tetragonal Sr₃SiO₅ (P4/ncc) by PBEsol => B0 59 GPa
hexagonal Ba-Au compound BaAu₅ (P6/mmm) by r2SCAN => B0 93 GPa